Within r2SCAN, a defect pair of a nitrogen interstitial and scandium replacing aluminum in wurtzite aluminium nitride (P6$_3$mc, #186) (charge -1, Cs symmetry, local vibrational mode: the 2nd highest of 2, mainly a stretch of Al-N) (remark: may lie within the host's longitudinal optical band) is found to have a harmonic vibrational wavenumber of 910 cm⁻¹.